First-principles data

When Ag2NbO3 (P-1) is calculated with r2SCAN, the formation energy is -1.73 eV per atom. When ZnPt₃O₄ (Cmmm) is calculated with r2SCAN, the formation energy is -0.70 eV per atom. We ran r²SCANh on Ba3Sm4O9 (R3) and found that its formation energy is -3.37 eV per atom. We ran r2SCAN on Au₅BO₄ (P2/c) (treated as non-magnetic) and found that its formation energy is -0.64 eV per atom. We ran r²SCAN+D4 on ZrI₂Br (C2/m) and found that its formation energy is -1.24 eV per atom. We ran r2SCAN on SrAgNbO₄ (P1) and found that its formation energy is -2.53 eV per atom. When Ge₃TaSb₂₃Se₄₃ (R3) is calculated with r²SCAN+rVV10, the formation energy is -0.22 eV per atom. When MgTaN₂ (Pnnm) (treated as non-magnetic) is calculated with r2SCAN, the formation energy is -1.34 eV per atom. We ran r2SCAN on SrScZrN3 (P21/m) and found that its formation energy is -1.73 eV per atom. We ran r2SCAN on Mg₃Mo (P4/nmm) and found that its formation energy is 0.03 eV per atom. When HfZr₂O₆ (P2₁/c) is calculated with r2SCAN, the formation energy is -3.76 eV per atom. When RhTe₂ (C2/m) (treated as non-magnetic) is calculated with r²SCAN+rVV10, the formation energy is -0.48 eV per atom. When Ta₆GeBi (I4/mmm) is calculated with r2SCAN, the formation energy is -0.10 eV per atom. We ran r²SCAN+rVV10 on Mg2Fe2Se5 (P2/c) and found that its formation energy is -0.81 eV per atom. We ran r2SCAN on Zn₂V₂O₇ (P1̄) and found that its formation energy is -2.21 eV per atom. When PdAgGa₂ (P4₂/mnm) is calculated with r2SCAN, the formation energy is -0.20 eV per atom. When Mg3(BO3)2 (Pnnm) is calculated with r2SCAN, the formation energy is -2.88 eV per atom. When Ta3Se4 (Pnnm) is calculated with r²SCAN+rVV10, the formation energy is -0.73 eV per atom. We ran r2SCAN on Ba3Zn2O5 (Fmm2) and found that its formation energy is -2.35 eV per atom. We ran r²SCAN+rVV10 on NbVTe₃ (P3m1) and found that its formation energy is -0.50 eV per atom. We ran r2SCAN on WRuIr₂Pt (C2/m) and found that its formation energy is -0.24 eV per atom. We ran r²SCAN+rVV10 on CaPb₃Se₄ (Pm3̄m) and found that its formation energy is -1.07 eV per atom. We ran r²SCAN+U on Nd₂Cu₂O₅ (Pbam) and found that its formation energy is -2.40 eV per atom. We ran r²SCAN+U on Ba₂MnF₇ (P2₁/c) and found that its formation energy is -3.64 eV per atom.